DFT-r2SCAN run on SrCa2Al(110) surface (P4/mmm, #123), 10.7 Å film finished: E_surf = 0.5 J/m^2
PET-OMAD-S (machine-learned potential) run on YPt2Pd3 (R-3m, #166) finished: C44 = 49.01 GPa, Poisson's ratio (Voigt–Reuss–Hill average) = 0.338, polycrystalline P-wave velocity = 4.337 km s⁻¹, S-wave velocity of the polycrystalline material = 2.144 km s⁻¹, Debye characteristic temperature from elastic data = 284.5 K